Calculated properties

formula; space group; method; remark; surface energy [J/m2]
(110) TiW2Co surface; Fm-3m, #225; PBEsol; -; 2.6
(101) LiGaSiSe4 surface; I-4, #82; r2SCAN; may be polar; 0.5
(-112) Y2Zr2O7 surface; P-1, #2; r2SCAN; -; 0.9
(011) Al2VO4 surface; Imma, #74; r2SCAN; may be polar; 1.8
(01-18) BC3N surface; R3m, #160; r2SCAN; may be polar; 4.3
(011) Hf4Ir3Cu surface; Pm, #6; r2SCAN; -; 2.1
(111) Pd4P surface; Pm, #6; r2SCAN; -; 1.4
(001) CsK2LiGe3Si surface; Pnma, #62; r2SCAN; -; 0.2